PtNiSe4 [P2/m] / rVV10 / wavenumber of the lowest-lying optical phonon at the Brillouin zone centre (negative if imaginary) 97.18 1/cm